First-principles data

[r2SCAN+rVV10] a-HfO2 with a surface OH coverage of 6.7 per nm², reaction O-H* + SiMe3(NEt2) → O-SiMe3* + HNEt2 (SiMe3(NEt2) = (diethylamino)trimethylsilane), 1.19 nm² supercell (remark: one patch of a glass that a learned potential made; the saddle covers only part of the step): dTS(H–N) of the bond formed in the reaction = 1.03 Å, dTS(Si–O) of the bond formed in the reaction = 2.19 Å, dTS(O–H) of the bond cleaved in the reaction = 2.21 Å, dTS(Si–N) of the bond cleaved in the reaction = 1.95 Å, lower bound on the imaginary frequency along the reaction coordinate at the transition state = 76 cm^-1, zero-point energy of the transition state less that of the separated reactants = 0.17 eV
[DFT-r2SCAN] amorphous InGaZnO4 generated with a cooling rate of 270 K/ps, H atom (of a hydroxyl; nearest O at 0.976 and 2.23 Å; its O has Zn at 2.05 Å (which has 4 O), Ga at 2.06 Å (5 O), In at 2.59 Å (6 O)) at interstitial H (charge +1; as a hydroxyl; nearest metals Ga at 2.4 Å, Zn at 2.5 Å, Zn at 2.6 Å, In at 2.9 Å and Zn at 2.9 Å) (remark: such values missed their lab check, which had only other elements; a learned potential made the glass; includes a lasting rearrangement of the glass): NQCC C_Q for ²H = 0.265 MHz, EFG asymmetry parameter η = 0.02
[rev-vdW-DF2] CH3C(C)CHC(CH)CH3(ads) on Ru(0001): shortest C–Ru bond length between adsorbate and surface = 1.98 Å, shortest H–Ru bond length between adsorbate and surface = 1.94 Å, largest C-C bond length inside the adsorbate = 1.51 Å, C-H bond length of the adsorbed species = 1.17 Å
[PBEsol ΔSCF on r2SCAN+rVV10 geometries] α-cristobalite SiO2(101) surface with 4.9 single silanol groups per nm², N atom (in C6H18N3Si; bonded to 2 C and Si; one of 2 alike) of the adsorbed product of the step O-H* + SiH(NMe2)3 → O-Si(NMe2)3* + H2, adsorbed at a surface density of 0.61 × 10¹⁴ per cm² (remark: not checked against measurements; the product may have lower forms): N 1s CLS (ref.: N bonded to 2 C and Si in SiH(NMe2)3 gas) = 0.20 eV
[rev-vdW-DF2] surface reaction CH3C(O)CC(CH2)O* + O* ⟶ CH3C(O)CC(CH)O* + OH* on the Mo(110) slab: length of the breaking C-H bond in the transition state = 1.54 Å, H-O bond length in the transition state (forming bond) = 1.21 Å, abs(ν_imag) at the TS, rigid slab = 1398 cm^-1, transition-state net Bader charge of the adsorbate = -3.12 e, ΔE_ZPE‡ for the forward reaction = -0.17 eV
[transition-state theory on rev-vdW-DF2//r2SCAN+rVV10] a-Si3N4 slab terminated by NH2 (4.3 nm⁻²) and NH (4.3 nm⁻²), reaction N-H* + Ru(EtCp)(dmpd) → N-Ru(EtCp)* + Hdmpd (Ru(EtCp)(dmpd) = (2,4-dimethylpentadienyl)(ethylcyclopentadienyl)ruthenium) at a full inhibitor layer of butanal (bound by butanal → C4H8O*; 0.9 per nm²), at a gas pressure of 10 Pa, in a 1.16 nm² simulation cell (remark: not checked against measurements; from a constrained structure, not a true saddle; its edge-sharing tetrahedra may be unusually reactive; one patch of a glass that a learned potential made; the slab has a lower form; with estimated vibrations): log10 of the back-reaction rate constant in s⁻¹ at 250 °C = 7.1, base-10 logarithm of the reactive sticking coefficient, 250 °C = -11.0
[r2SCAN+rVV10] (2×1)-reconstructed Si(100) carrying one F on every dimer atom, etch step (*Ge)SiF3 + *Ge-F → *Ge + *Ge + SiF4(g) (SiF4 leaving, with a neighbour's F; once the site has reacted with 2 F2; Ge in place of two of the site's Si neighbours), 1.18 nm² surface cell: change in zero-point energy from initial state to transition state = -0.02 eV, ZPVE correction to the reaction energy to the isolated products = -0.02 eV
[DFT-r2SCAN] amorphous 4:1:1 indium-gallium-zinc oxide, O atom (neighbours In at 2.10 Å (which has 5 O), In at 2.15 Å (5 O), In at 2.18 Å (4 O); 2.34 Å from the defect) at an O vacancy holding one H (charge -1; as H on metal; the missing O was bonded to 2 In, 1 Ga and 1 Zn; nearest metals Zn at 1.8 Å, In at 1.8 Å, Zn at 2.5 Å, In at 2.7 Å and In at 3.5 Å) (remark: such values missed their lab check; a learned potential made the glass; it may ionize in a larger cell; metals trap two of the electrons, and in HSE06 such forms are almost never as stable as charge +1): ¹⁷O quadrupole coupling C_Q (eQV_zz/h) = 5.78 MHz, EFG asymmetry parameter η = 0.18